Simulation summary

[HSE06] HfSSe, neutral selenium vacancy defect (VSe) in a sheet, supercell of 36 atoms: computed widest gap near the Fermi level = 1.612 eV, computed gap between filled and empty levels = 0.153 eV, largest spin moment on one atom = 0.000 μB
[PBE] zinc-blende CdTe, phosphorus substitutional on tellurium (PTe), 1 in every 16 substituted: computed widest gap near the Fermi level = 0.645 eV, computed gap between filled and empty levels = 0.000 eV; vs expt.: undoped CdTe (F-43m): band gap = 1.56 eV (bulk)
[r2SCAN+D3(BJ)] orthorhombic SiS₂ [#72], neutral silicon vacancy defect (VSi), supercell of 36 atoms: computed widest gap near the Fermi level = 2.648 eV, computed gap between filled and empty levels = 2.648 eV
[HSEsol] BiGaO3 [R3c]: computed widest gap near the Fermi level = 4.226 eV, computed gap between filled and empty levels = 4.226 eV